{"formula": "gamma-PbGe4O9", "case": "+3.6% axial strain along [100] at fixed cross-section", "xc": "G0W0+BSE", "binding energy of the lowest zero-momentum exciton [eV]": 0.810, "first bright exciton energy EX [eV]": 4.573, "589 nm refractive index with excitonic contributions included": 2.040, "expt.": "unstrained PbGe4O9 (otjisumeite): refractive index 1.943 (single crystal, at 589 nm, greatest principal value)"}
{"formula": "Ca4 Cl1 F1 N4", "sg": "C2", "xc": "r2SCAN meta-GGA", "DOS within ~0.2 eV of EF [states/eV per atom]": 0.305}
{"formula": "Ba1 Cu2 S2", "sg": "I4/mmm", "case": "shear strain of +5.4% between the [001] and [100] directions", "xc": "DFT-LDA", "total energy per atom referenced to zero strain [meV/atom]": 5.614, "τ_shear [GPa]": 1.873}
{"formula": "P", "sg": "Pa-3", "case": "external pressure of 6 GPa", "xc": "r2SCAN meta-GGA", "remark": "doubtful", "DOS within ~0.4 eV of EF [states/eV per atom]": 0.303}
{"formula": "B2 Ca1 Fe2", "sg": "I4/mmm", "xc": "HISS", "net spin moment [μB per atom]": 0.00}
{"formula": "Hf2Ge", "sg": "I4/mcm", "case": "+1.6% biaxial strain in the (110) plane", "xc": "EV93", "remark": "doubtful", "DOS within ~0.2 eV of EF [states/eV per atom]": 0.388}
{"formula": "Sc1 Se3 Y1", "sg": "P2_1/m", "xc": "SevenNet-l3i5 (machine-learned potential)", "remark": "without LO-TO splitting", "highest phonon wavenumber at q = 0 (without LO–TO splitting) [cm^-1]": 284}
{"formula": "Ce1 Ni3 Pd1 Pt1", "sg": "Imma", "xc": "DFT (PBEsol)", "theoretical density [g/cm³]": 11.41, "average nearest-neighbor distance [Å]": 2.553, "lattice constant a [Å]": 8.105, "b-axis lattice constant [Å]": 8.909, "cell parameter along the c axis [Å]": 4.981, "mean bond length between the Ce site and its 18 nearest neighbours [Å]": 3.136}